Crystal & System & Functional & Remark & Result \\
\hline
gaseous Ni(CO)3(NMe3)⁻ & doublet, in loosely held pieces, anion of: tricarbonyl(trimethylamine)nickel & ωB97X-D3(BJ) & - & zero-point energy correction 3.929 eV \\
gaseous RhH(CO)2 & name: dicarbonylhydridorhodium & ωB97X-D3(BJ) & - & zero-point energy correction 0.624 eV; lowest harmonic wavenumber ν̃_min 34 cm^-1; highest harmonic frequency ω$_{max}$ 2251 cm^-1 \\
gaseous Sn(NMe2) & name: (dimethylamido)tin & ωB97X-D3(BJ) & - & zero-point energy correction 2.228 eV \\
gaseous AsH2I⁺ & doublet, cation of: iodoarsine & ωB97X-D3(BJ) & the ion may have a lower form & zero-point energy correction 0.435 eV \\
gaseous SnMeCl⁻ & doublet, anion of: chloro(methyl)tin & ωB97X-D3(BJ) & - & zero-point energy correction 0.967 eV; lowest harmonic wavenumber ν̃_min 125 cm^-1; highest harmonic frequency ω$_{max}$ 3121 cm^-1 \\
gaseous Al(AsH3)⁺ & singlet, cation of: (arsine)aluminium & ωB97X-D3(BJ) & - & zero-point energy correction 0.658 eV; lowest harmonic wavenumber ν̃_min 194 cm^-1; highest harmonic frequency ω$_{max}$ 2360 cm^-1 \\
gaseous GeMe3(OSiH3) & name: trimethyl(siloxy)germane & ωB97X-D3(BJ) & - & zero-point energy correction 3.820 eV \\
gaseous TeO2(OH)2⁻ & doublet, anion of: dihydroxodioxotellurium & ωB97X-D3(BJ) & - & zero-point energy correction 0.865 eV; lowest harmonic wavenumber ν̃_min 80 cm^-1; highest harmonic frequency ω$_{max}$ 3842 cm^-1 \\
gaseous GeO(OH)2⁺ & doublet, cation of: dihydroxooxogermanium & ωB97X-D3(BJ) & - & zero-point energy correction 0.822 eV; lowest harmonic wavenumber ν̃_min 199 cm^-1; highest harmonic frequency ω$_{max}$ 3787 cm^-1 \\
gaseous GeClBr2⁻ & singlet, anion of: dibromochlorogermyl radical & ωB97X-D3(BJ) & - & zero-point energy correction 0.069 eV \\
gaseous SiMe(CF3) & name: methyl(trifluoromethyl)silicon & ωB97X-D3(BJ) & - & zero-point energy correction 1.358 eV \\
gaseous InO(OH) & name: hydroxooxoindium & ωB97X-D3(BJ) & - & zero-point energy correction 0.403 eV \\
gaseous FeO⁻ & quartet, anion of: iron monoxide & ωB97X-D3(BJ) & - & zero-point energy correction 0.052 eV; ω$_{harm}$ 839 cm^-1 \\
gaseous Rh(allyl)2⁻ & singlet, anion of: bis(allyl)rhodium & ωB97X-D3(BJ) & - & zero-point energy correction 3.788 eV \\
gaseous InMe(OH)2 & name: dihydroxo(methyl)indium & ωB97X-D3(BJ) & - & zero-point energy correction 1.686 eV \\
gaseous CoH2Cl⁻ & quartet, anion of: chlorodihydridocobalt & ωB97X-D3(BJ) & - & zero-point energy correction 0.271 eV \\